Simulation summary

Calculations on the band of the Si-N stretch of NH2 bonded to Si (3 modes per cell) at the reacting site before the step N-H* + RuCp2 → N-Ru(C5H5)* + CpH on β-Si3N4(0001) with 6.0 NH2 and 6.0 NH per nm² (1.5 nm² cell) with DFT (PBEsol) (remark: such values missed their lab check in r2SCAN+rVV10) yield a harmonic wavenumber (intensity-weighted mean) of 827 cm-1.

Calculations on an O atom (bonded to 1 Ga and 2 Zn; 2.95 Å from the defect) at interstitial H (charge -1; as H on metal; nearest metals Ga at 1.5 Å, Ga at 3.3 Å, Zn at 3.3 Å, Ga at 3.3 Å and Ga at 3.4 Å) in amorphous gallium-zinc oxide (2:1 Ga:Zn) with LAK on r²SCAN geometries (remark: such values missed their lab check; a learned potential made the glass; usually not the lowest form at this charge; includes a lasting rearrangement of the glass) yield a quadrupole coupling C_Q of ¹⁷O of 4.05 MHz.

With r2SCAN meta-GGA, we obtain for an O atom (bonded to 2 In and 1 Ga; 3.83 Å from the defect) at interstitial H (charge -1; as a hydroxyl; nearest metals Ga at 2.3 Å, Ga at 2.3 Å, Zn at 2.8 Å, Zn at 3.0 Å and In at 3.0 Å) in a-In–Ga–Zn–O with cation ratio In:Ga:Zn = 1:2:1 (remark: not checked against measurements; a learned potential made the glass; metals trap two of the electrons, and in HSE06 such forms are almost never as stable as charge +1; includes a lasting rearrangement of the glass; without the cell's charged background, about 0.2 eV higher per unit of positive charge; with the core hole its sign may differ) an initial-state O 1s binding-energy shift (relative to its element's mean in the defect-free film) of 0.27 eV and an initial-state O 1s binding-energy shift (relative to the same atom without the defect) of 0.07 eV.

With r2SCAN meta-GGA, we obtain for Si diffusion along the Σ7 (21-30)[0001] symmetric tilt grain boundary in hcp Ru (remark: this method missed its lab check) an energy of the substitutional Si above the most stable state of Si there of 0.00 eV, an energy of the pair of substitutional Si and a vacancy on Ru sites above the most stable state of Si there of 0.69 eV and an energy of the Si interstitial or interstitialcy above the most stable state of Si there of 0.90 eV.

Calculations on Si-doped InAlP2 (P-4m2, 6.25% of Al sites substituted, 6.8×10²⁰ cm⁻³) (ordered alloy, periodic dopants in charge state q = 0, undoped lattice parameters from r2SCAN, w/o SOC) with HSE06 on r²SCAN geometries (remark: not checked against measurements; the sampled k-points may miss some valleys) yield a Fermi level above the conduction band edge of 0.250 eV.

Calculations on cyclo[CH(O)CH2CH2CHCHCH2CH2CH]* + O* → cyclo[CCH(O)CH2CH2CHCHCH2CH2]* + OH* on Ir(100) with harmonic transition-state theory on r²SCAN+rVV10//rev-vdW-DF2 (remark: the same calculation in rev-vdW-DF2 missed its lab check on barriers) yield a log10 of the forward rate constant in s⁻¹ (200 °C, per site at unit coverages) of 4.4, a log10 of the forward rate constant in s⁻¹ (300 °C, per site at unit coverages) of 5.9, a log10 of the forward rate constant in s⁻¹ (400 °C, per site at unit coverages) of 7.0 and a log10 of the backward rate constant in s⁻¹ (300 °C, per site at unit coverages) of -3.1.

With r2SCAN meta-GGA, we obtain for NbN (Fm-3m) ((110) equi-biaxial tensile straining with free Poisson relaxation perpendicular to the plane) (remark: not checked against measurements; in r2SCAN the structure is unstable, or nearly so, even before it's strained; earlier instabilities weren't tested) an ideal biaxial strength (first peak of the true stress) of 58.5 GPa, an engineering biaxial strain at the peak stress of 26 % and a ratio of the ideal strength to the biaxial modulus of 0.123.

With r²SCAN ΔSCF, we obtain for the O atom (of those within 4 Å) whose 1s level changes most at an O vacancy holding one H (charge +1) in amorphous gallium-zinc oxide (1:2 Ga:Zn) (remark: not checked against measurements; a learned potential made the glass; some sites include a lasting rearrangement of the glass) a scatter (1σ) of the core-level O 1s binding-energy shift (over 21 sites) of 0.34 eV.